Simulation summary

According to rev-vdW-DF2, the reaction Hf(CpH)Cl* → Hf(CpH)* + Cl* on Hf/N-terminated HfN(100) has a Hf-Cl distance in the transition state (breaking bond) of 3.66 Å, a magnitude of the transition state's imaginary frequency (rigid slab) of 51 cm-1, a net Bader charge on the adsorbate in the transition state of -0.65 e and a zero-point correction to the forward barrier of -0.01 eV.